{"formula": "diamond-cubic Ge", "sg": "Fd-3m", "case": "v_Ge–S_Ge complex, at the measured lattice, charge +1, spin 1/2, about Cs symmetry, nucleus: Ge with 3 Ge at 2.46 to 2.48 Å, with the most spin", "xc": "HSE06", "remark": "probably depends on the cell's size; sensitive to the k-mesh; rough, as it's sensitive to the k-mesh; the isotropic part lacks core polarization", "isotropic ⁷³Ge hyperfine constant [MHz]": -177, "b(⁷³Ge) (hyperfine tensor with A∥ = a + 2b) [MHz]": -15.3}